Computed values

CoCuAl2 in P4/mmm, -0.75% uniaxial strain along [100] by SevenNet-0 (machine-learned potential) => strain-induced change in total energy 0.170 meV/atom, uniaxial stress (+ tensile, − compressive) -0.583 GPa
wurtzite BeO, [0001], [11-20] shear strain component = +1.12% by TPSS => strain-induced change in total energy 0.383 meV/atom, σ_shear 1.532 GPa
trigonal In3GaSe3S in P3m1, under biaxial strain of +2.4% in the (0001) plane by PET-OMAD-S+D3(BJ) (machine-learned potential) => strain-induced change in total energy 8.002 meV/atom, average in-plane stress (σ_xx + σ_yy)/2 (tensile > 0) 2.007 GPa
tetragonal ordered ZnS0.5Se0.5 in P-4m2, uniaxial [001] strain of +2.4% by PBEsol+U => strain-induced change in total energy 1.721 meV/atom, uniaxial stress (+ tensile, − compressive) 1.414 GPa
hexagonal MnNiP in P-62m, under biaxial strain of -1.5% in the (0001) plane by SevenNet-l3i5 (machine-learned potential) => strain-induced change in total energy 4.686 meV/atom, average in-plane stress (σ_xx + σ_yy)/2 (tensile > 0) -4.515 GPa
tetragonal CdHgZn2Te4 in I-4, uniaxial [110] strain of +0.75% by PET-OMat-S (machine-learned potential) => strain-induced change in total energy 0.303 meV/atom, uniaxial stress (+ tensile, − compressive) 0.374 GPa
TlInS2-III in P63/mmc, -1% biaxial strain in the (11-20) plane by MACE-MPA-0 (machine-learned potential) => strain-induced change in total energy 1.169 meV/atom, average in-plane stress (σ_xx + σ_yy)/2 (tensile > 0) -0.766 GPa
ferroelectric orthorhombic ZrO2, under biaxial strain of -1% in the (001) plane by DFT-PBEsol => strain-induced change in total energy 3.455 meV/atom, average in-plane stress (σ_xx + σ_yy)/2 (tensile > 0) -4.634 GPa
tetragonal HfNbO4 in P-4m2, [100] axis strained by -4.5%, remaining dimensions unchanged by DFT-PBEsol (remark: doubtful) => strain-induced change in total energy 30.47 meV/atom
cubic ordered Cd0.25Hg0.75Se in P-43m, under biaxial strain of -1% in the (001) plane by PET-MAD-S 1.6 (machine-learned potential) => strain-induced change in total energy 0.578 meV/atom, average in-plane stress (σ_xx + σ_yy)/2 (tensile > 0) -0.326 GPa
trigonal Pb6S5Se in P-3m1, under biaxial strain of +3% in the (0001) plane by DFT-PBE => strain-induced change in total energy 11.33 meV/atom, average in-plane stress (σ_xx + σ_yy)/2 (tensile > 0) 2.170 GPa
TiO2-B, under biaxial strain of +0.8% in the (001) plane by GFN1-xTB (tight binding) => strain-induced change in total energy 1.210 meV/atom, average in-plane stress (σ_xx + σ_yy)/2 (tensile > 0) 2.268 GPa
ZrTi4V2N7 in R3m, +2% biaxial strain in the (0001) plane by PET-OMat-S (machine-learned potential) => strain-induced change in total energy 9.680 meV/atom, average in-plane stress (σ_xx + σ_yy)/2 (tensile > 0) 7.724 GPa
tetragonal ScSi2NbO8 in I-4m2, under biaxial strain of +3.6% in the (001) plane by MACE-MPA-0 (machine-learned potential) => strain-induced change in total energy 23.79 meV/atom, average in-plane stress (σ_xx + σ_yy)/2 (tensile > 0) 8.782 GPa
InGaAl2Sb4 in Pm, -1.5% uniaxial strain along [001], other dimensions held by PET-OMAD-S (machine-learned potential) => strain-induced change in total energy 1.940 meV/atom, uniaxial stress (+ tensile, − compressive) -1.385 GPa
CoPt2Ni in Pmmm, -4.5% biaxial strain in the (001) plane, other dimensions held by EAM (force field) => strain-induced change in total energy 84.21 meV/atom, average in-plane stress (σ_xx + σ_yy)/2 (tensile > 0) -25.63 GPa
trigonal TiTa7Al2C6 in P3m1, under biaxial strain of -1.5% in the (0001) plane by PET-OMAD-S (machine-learned potential) => strain-induced change in total energy 7.313 meV/atom, average in-plane stress (σ_xx + σ_yy)/2 (tensile > 0) -6.412 GPa
tetragonal ordered Sn0.5Ge0.5S2 in I-4, uniaxial [100] strain of +0.8% by MACE-MPA-0 (machine-learned potential) => strain-induced change in total energy 0.103 meV/atom, uniaxial stress (+ tensile, − compressive) 0.150 GPa
monoclinic TiWNi4 in C2/m, under biaxial strain of +2% in the (010) plane, other dimensions fixed by MACE-MPA-0 (machine-learned potential) => strain-induced change in total energy 12.79 meV/atom, average in-plane stress (σ_xx + σ_yy)/2 (tensile > 0) 7.941 GPa
orthorhombic ordered In0.5Ga0.5Se in I222, [010] axis strained by +1%, remaining dimensions unchanged by DFT-PBEsol => strain-induced change in total energy 0.278 meV/atom, uniaxial stress (+ tensile, − compressive) 0.476 GPa
trigonal ordered In0.5Ga0.5P in P3m1, under biaxial strain of +1.6% in the (0001) plane by GFN1-xTB (tight binding) => strain-induced change in total energy 5.257 meV/atom, average in-plane stress (σ_xx + σ_yy)/2 (tensile > 0) 2.151 GPa
monoclinic Li2TaNbO6 in C2, [010] axis strained by +1.5%, remaining dimensions unchanged by MACE-MPA-0 (machine-learned potential) => strain-induced change in total energy 1.619 meV/atom, uniaxial stress (+ tensile, − compressive) 2.720 GPa
monoclinic YScIn2N4 in Pm, under biaxial strain of +3% in the (001) plane, other dimensions fixed by DFT (r2SCAN) (remark: doubtful) => strain-induced change in total energy 30.28 meV/atom
monoclinic ordered Sn0.75Ge0.25O2 in C2/m, under biaxial strain of +3% in the (001) plane, other dimensions fixed by DFT-PBEsol => strain-induced change in total energy 27.14 meV/atom, average in-plane stress (σ_xx + σ_yy)/2 (tensile > 0) 12.32 GPa